First-principles data

Cl-covered Si(001)-2×1 with rebonded SB steps, reaction GeH4(g) + Cl* → GeH3* + HCl(g) (exchange with a surface group; the two bonds swap partners) at a surface Si atom that is rebonded to a step, 4.73 nm² cell by r2SCAN+rVV10 → difference in zero-point energy between the transition state and the adsorbed state -0.08 eV, ΔE_ZPE of the TS with respect to the separated reactants -0.04 eV, ZPE correction to the adsorption energy of the unreacted adsorbed state 0.04 eV, change in zero-point energy from the separated reactants to the separated products -0.02 eV
amorphous SiO₂ with 4.1 OH groups per square nanometer, reaction O-H* + (O)2InMe* → (O)3In* + CH4 (later ligand exchange; following O-H* + InMe3 → O-InMe2* + CH4 and then O-H* + O-InMe2* → (O)2InMe* + CH4; the grafted In is bonded to two O of the surface), surface cell area 1.45 nm² by r2SCAN+rVV10 (remark: one patch of a glass that a learned potential made) → ΔZPE of the activation barrier, relative to the path's initial state -0.14 eV